First-principles data

- hydroxylated monoclinic ZrO2(001), with 7.5 bridging OH per nm², surface Zr atom (bonded to 6 O, and to O of the adsorbate; 1.1 Å below the adsorbate-free surface's top heavy atom) beside the adsorbed product of the step O-H* + MoO2Cl2 → O-MoO2Cl* + HCl, coverage 0.93 per nm²: PBEsol ΔSCF on r2SCAN+rVV10 geometries (remark: its lab check passed, but had no case like this; its calibration, in a metal, may not carry over; the product may have lower forms; less sure for a transition metal in a compound) Zr 3d5/2 binding energy (referenced to the vacuum level of the adsorbate-free surface, calibrated to one measured line) 186.14 eV